formula & symmetry & functional & lowest zone-center optical phonon frequency (negative if imaginary) [1/cm] \\
\hline
rhombohedral KLiTlAs & R3m, No. 160 & PET-OMAD-S (machine-learned potential) & 76.51 \\
Li2Ta2Se3S & P3m1 & PET-OMat-S (machine-learned potential) & 38.40 \\
Pt3PdCo4 & P4mm & PBEsol & 60.93 \\
Li2SrAsP & I4mm & PET-MAD-S 1.6 (machine-learned potential) & 116.6 \\